Simulation summary

crystal, system, functional, carbon-13 contact hyperfine coupling [MHz], "dipolar part of the ¹³C hyperfine interaction, (A∥ − A_iso)/2 [MHz]", Voronoi spin population of the atom [electrons], l = 0 projected spin population in the atom's PAW sphere [electrons], atomic p spin population ρp (PAW sphere) [electrons]
4H-carborundum, "Si-site W, 4H polytype, charge 0, spin 1, on the quasi-cubic site of Si, about C3v symmetry, nucleus: C with 4 Si at 1.88 to 1.89 Å, 4.34 Å from the atom with the most spin, mean of 6 alike", HSE06, 2.12, 0.33, 0.004, 0.001, 0.002